{"compound": "Si", "space_group": "Fd-3m, no. 227", "system": "Ca interstitial at the interstitial-type Frank partial dislocation, Burgers vector 1/3⟨111⟩, line along ⟨110⟩, fault plane (111), core structure: 5/7 ring, with every atom fourfold, one defect per 15.4 Å of line", "method": "DFT-r2SCAN", "nearest-neighbor distance of Ca at the dislocation core, charge state +2 [Å]": 2.86, "Löwdin charge on Ca at the dislocation core in charge state +2 [e]": 1.75, "core-centre distance of the minimum-energy site, charge +2 [Å]": 2.5, "excess Voronoi volume of its most stable site in the clean dislocation core, for charge state +2 [%]": 3.8}